Calculated properties

crystal	symmetry	system	functional	remark	result
In4AlP3As2	Cm	Si substituting for As, 1 in 6	r²SCAN	doubtful	substitutional energy 2.02 eV
Ge$_{5}$Si$_{2}$C$_{9}$	P1	Sn atom occupying a Ge lattice site (SnGe) (site 2 of 5), 1-in-15 replacement	PET-OMAD-S (machine-learned potential)	-	substitutional energy 1.18 eV
Ti$_{3}$MoIr$_{2}$(100)	Cmmm	4.4 Å thin film	r²SCAN	-	electron work function 4.42 eV
BaPb$_{3}$Se$_{3}$S	I4/mmm	-	r²SCAN	-	formation energy -1.07 eV/atom